Calculated properties

Al(CH3)2Cl adsorbed on Al/Ru-terminated RuAl(110) / rev-vdW-DF2 (remark: some starts fell apart, so it may be short-lived) / zero-point energy change on adsorption (ΔZPE) 0.03 eV / Bader charge on the adsorbate (net) 0.10 e / ΔΦ_ads at an area of 1.01 nm² per adsorbate -0.15 eV / highest adsorbate normal-mode frequency (harmonic approximation) 3048 cm^-1
cyclo-CH₂CH₂CH₂CH₂CH₂CH₂CH₂CH₂ adsorbed on Rh(100) / rev-vdW-DF2 / zero-point energy change on adsorption (ΔZPE) -0.09 eV / Bader charge on the adsorbate (net) 0.04 e / ΔΦ_ads at an area of 1.16 nm² per adsorbate -0.83 eV / highest adsorbate normal-mode frequency (harmonic approximation) 2959 cm^-1
AlH2(iPr-amd) adsorbed on Al-terminated NiAl(100), iPr-amd: N,N'-diisopropylacetamidinate / rev-vdW-DF2 (remark: some starts fell apart, so it may be short-lived) / zero-point energy change on adsorption (ΔZPE) -0.03 eV / ΔΦ_ads at an area of 1.49 nm² per adsorbate -0.59 eV / highest adsorbate normal-mode frequency (harmonic approximation) 3063 cm^-1
AlH₂Cl on the θ-CuAl₂(101) surface terminated by Al and Cu / rev-vdW-DF2 / zero-point energy change on adsorption (ΔZPE) 0.05 eV / Bader charge on the adsorbate (net) -0.46 e / ΔΦ_ads at an area of 1.41 nm² per adsorbate 0.40 eV / highest adsorbate normal-mode frequency (harmonic approximation) 1464 cm^-1